| Crystal | Symmetry | System | Method | VBM depth below vacuum [eV] |
|---|---|---|---|---|
| orthorhombic Sc$_{2}$Ba$_{2}$O$_{5}$ (100) | Pbam, no. 55 | O termination above BaSc and O, from the bulk band edges | HSE06 | 4.81 |
| orthorhombic MgBaSi (101) | Pnma, no. 62 | Ba termination above BaSi, from the bulk band edges | HSE06 | 2.23 |
| monoclinic AgRhS$_{2}$O$_{8}$ (001) | C2/m, no. 12 | a half layer of Ag termination above O, from the bulk band edges | HSE06 | 6.58 |
| ZnBe2Te3 | Cc | (101) surface, ending in Te over ZnBe2Te, from the bulk band edges | HSE06 | 5.61 |